Computed values

Task: estimate the r2SCAN result for Y$_{2}$PdCu (P2$_{1}$/m).
Answer: partial DOS of Y 4d states at E$_{F}$ per eV and Y atom 0.76, partial DOS of Pd 4d states at E$_{F}$ per eV and Pd atom 0.088 and partial DOS of Cu 3d states at E$_{F}$ per eV and Cu atom 0.054

Q: What does r2SCAN give for Ba3Ag11 (Immm)?
A: The partial DOS of Ba 5d states at E$_{F}$ per eV and Ba atom is 0.55 and the partial DOS of Ag 4d states at E$_{F}$ per eV and Ag atom is 0.028.

Task: estimate the r2SCAN result for TiCu$_{3}$Zn$_{4}$ (P4/mmm).
Answer: partial DOS of Ti 3d states at E$_{F}$ per eV and Ti atom 1.49, partial DOS of Cu 3d states at E$_{F}$ per eV and Cu atom 0.085 and partial DOS of Zn 3d states at E$_{F}$ per eV and Zn atom 0.012

Task: estimate the r2SCAN result for Y$_{2}$In$_{5}$Sn (Pbam).
Answer: partial DOS of Y 4d states at E$_{F}$ per eV and Y atom 0.41, partial DOS of In 5s states at E$_{F}$ per eV and In atom 0.077, partial DOS of In 5p states at E$_{F}$ per eV and In atom 0.22, partial DOS of Sn 5s states at E$_{F}$ per eV and Sn atom 0.079 and partial DOS of Sn 5p states at E$_{F}$ per eV and Sn atom 0.24

Task: estimate the r2SCAN result for BaSrInGa (Amm2).
Answer: partial DOS of Ba 5d states at E$_{F}$ per eV and Ba atom 0.55, partial DOS of Sr 4d states at E$_{F}$ per eV and Sr atom 0.47, partial DOS of In 5s states at E$_{F}$ per eV and In atom 0.018, partial DOS of In 5p states at E$_{F}$ per eV and In atom 0.76, partial DOS of Ga 4s states at E$_{F}$ per eV and Ga atom 0.022 and partial DOS of Ga 4p states at E$_{F}$ per eV and Ga atom 0.82

Q: What does r2SCAN give for Y$_{2}$MgAu$_{4}$Al$_{3}$ (P$\bar{4}$m2)?
A: The partial DOS of Y 4d states at E$_{F}$ per eV and Y atom is 1.05, the partial DOS of Au 5d states at E$_{F}$ per eV and Au atom is 0.096 and the partial DOS of Al 3p states at E$_{F}$ per eV and Al atom is 0.48.

Q: What does r2SCAN give for Zn$_{3}$In$_{5}$ (Cmmm)?
A: The partial DOS of Zn 3d states at E$_{F}$ per eV and Zn atom is 0.008, the partial DOS of In 5s states at E$_{F}$ per eV and In atom is 0.11 and the partial DOS of In 5p states at E$_{F}$ per eV and In atom is 0.35.

Task: estimate the r2SCAN result for Hf$_{2}$PtP$_{2}$ (P6$_{3}$/mmc).
Answer: partial DOS of Hf 5d states at E$_{F}$ per eV and Hf atom 0.36, partial DOS of Pt 5d states at E$_{F}$ per eV and Pt atom 0.060 and partial DOS of P 3p states at E$_{F}$ per eV and P atom 0.045